First-principles data

## tetragonal PtIrCaSi2 (space group P4/nmm), neutral Si self-interstitial, 30 atoms per supercell, pure elements as reference
PET-MAD-S 1.6 (machine-learned potential) results
defect formation energy: 2.61 eV

## monoclinic NiPt4Ti5Ge5 (space group Cm), neutral Ge monovacancy (site 2 of 5), 45 atoms per supercell, pure elements as reference
PET-OMat-S (machine-learned potential) results
defect formation energy: 3.48 eV

## hexagonal CuS, neutral Cu monovacancy (4-fold site), 36-atom host supercell, S-rich regime
HSE06 results
remark: doubtful: it includes the strain energy of another functional's geometry
defect formation energy: 0.76 eV

## rhombohedral ordered LaTe0.75S0.25 (space group R-3m), neutral Te monovacancy (site 2 of 2), 32 atoms per supercell, pure elements as reference
PET-MAD-S 1.6 (machine-learned potential) results
defect formation energy: 4.26 eV

## rhombohedral Ir6Nb7 (space group R-3m), neutral interstitial N atom, 52-atom host supercell, Ir-rich regime
GGA-PBEsol results
defect formation energy: -0.74 eV

## orthorhombic Si4C3Ge (space group Amm2), neutral Si monovacancy (next to 2 C), 32 atoms per supercell, pure elements as reference
GGA-PBEsol results
defect formation energy: 0.03 eV

## PtPd3In4 (space group R-3m), neutral In vacancy (next to 5 Pd and 3 Pt), 32-atom cell, from the pure elements
PET-OMAD-S (machine-learned potential) results
defect formation energy: 1.33 eV

## tetragonal ZnRh3W2 (space group P4/mmm), neutral W antisite on the Zn site, 24 atoms per supercell, pure elements as reference
GGA-PBEsol results
remark: doubtful
defect formation energy: 1.20 eV

## orthorhombic TlGeI3 (space group Pnma), neutral Tl monovacancy, 40 atoms per supercell, pure elements as reference
GGA-PBEsol results
defect formation energy: 1.52 eV

## tetragonal Ga4Cu3IrSr2 (space group P-4m2), neutral Sr monovacancy, 30 atoms per supercell, pure elements as reference
HSE06 results
remark: doubtful: it includes the strain energy of another functional's geometry
defect formation energy: 3.22 eV

## rhombohedral Zn3RhCa2 (space group R-3m), neutral Zn monovacancy, 24 atoms per supercell, pure elements as reference
r²SCAN results
defect formation energy: 1.29 eV

## tetragonal Ga4ZnIr (space group I4/mcm), neutral Zn antisite on the Ga site, 24 atoms per supercell, pure elements as reference
GGA-PBEsol results
defect formation energy: 0.37 eV

## In5GaSe3S3 (space group P1), neutral Se-on-S antisite (site 3 of 3), 36-atom cell, from the pure elements
PET-OMat-S+D3(BJ) (machine-learned potential) results
defect formation energy: 0.17 eV

## orthorhombic Sn3PtNb12 (space group Pmmm), neutral Nb monovacancy (site 1 of 5), 32 atoms per supercell, pure elements as reference
HSE06 results
remark: doubtful: it includes the strain energy of another functional's geometry
defect formation energy: 2.62 eV

## tetragonal Al2Rh2FeMnTi2 (space group P-4m2), neutral Rh monovacancy (site 1 of 2), 32 atoms per supercell, pure elements as reference
r2SCAN+rVV10 results
remark: doubtful
defect formation energy: 3.42 eV

## orthorhombic Ta2ZrC3 (space group Immm), neutral Zr monovacancy, 30 atoms per supercell, pure elements as reference
MACE-MPA-0 (machine-learned potential) results
defect formation energy: 5.26 eV

## tetragonal AgAu5Ba8 (space group I-4), neutral Ag antisite on the Au site (site 1 of 2), 28 atoms per supercell, pure elements as reference
GGA-PBEsol results
defect formation energy: 1.01 eV

## hexagonal Ga2IrBa (space group P63/mmc), neutral interstitial H atom, 32 atoms per supercell, pure elements as reference
HSE06 results
remark: doubtful: it includes the strain energy of another functional's geometry
defect formation energy: -0.62 eV

## trigonal Al3Ru6TaTi2 (space group P-3m1), neutral Ru monovacancy (next to 4 Al and 4 Ti), 36 atoms per supercell, pure elements as reference
GGA-PBEsol results
defect formation energy: 2.50 eV

## Sc4Sn3 (space group I-43d), neutral Sc interstitial, 28-atom cell, Sn-rich
GGA-PBEsol results
defect formation energy: 3.68 eV

## LaMnSiN (space group P4/nmm), neutral Si vacancy, 32-atom cell, from the pure elements
HSE06 results
remark: doubtful: it includes the strain energy of another functional's geometry
defect formation energy: 2.16 eV

## monoclinic Hg5Mg2Te7 (space group Cm), neutral Te monovacancy (site 1 of 7), 42 atoms per supercell, pure elements as reference
HSE06 results
remark: doubtful: it includes the strain energy of another functional's geometry
defect formation energy: 2.69 eV

## tetragonal ZnAgAu2Sc2Mg2 (space group P-4m2), neutral Ag antisite on the Au site (site 2 of 2), 32 atoms per supercell, pure elements as reference
r²SCAN results
defect formation energy: 1.12 eV

## Sc3S4 (space group I4/mmm), neutral Sc vacancy (site 2 of 2), 35-atom cell, Sc-rich
TM results
remark: doubtful: it includes the strain energy of another functional's geometry
defect formation energy: 3.28 eV

## cubic CoIrW6 (space group Pm-3), neutral Co antisite on the Ir site, 32 atoms per supercell, pure elements as reference
GGA-PBEsol results
defect formation energy: 0.49 eV

## monoclinic Cd3PbSe2Te2 (space group Pm), neutral Se self-interstitial, 32 atoms per supercell, pure elements as reference
MS-PBEl results
remark: doubtful: it includes the strain energy of another functional's geometry
defect formation energy: 0.81 eV

## rhombohedral VTiTa3C5 (space group R3m), neutral vanadium monovacancy, 40 atoms per supercell, pure elements as reference
GGA-PBEsol results
defect formation energy: 4.93 eV

## cubic AuPtCa2 (space group Fm-3m), neutral interstitial N atom, 32 atoms per supercell, pure elements as reference
LDA results
remark: doubtful: it includes the strain energy of another functional's geometry
defect formation energy: -0.97 eV

## orthorhombic Zn3MgSeTe3 (space group Pmm2), neutral Zn antisite on the Mg site, 32 atoms per supercell, pure elements as reference
GGA-PBEsol results
defect formation energy: 0.99 eV

## rhombohedral Ge4Si7C (space group R3), neutral Si monovacancy (site 5 of 5), 24 atoms per supercell, pure elements as reference
LDA results
remark: doubtful: it includes the strain energy of another functional's geometry
defect formation energy: 1.93 eV

## Ti6NO2 (space group P-31m), neutral O vacancy, 27-atom cell, from the pure elements
HSE06 results
remark: doubtful: it includes the strain energy of another functional's geometry
defect formation energy: 5.25 eV

## cubic VF3 (space group Pm-3m), neutral interstitial H atom, 32-atom host supercell, F-rich regime
GGA-PBEsol results
defect formation energy: 2.38 eV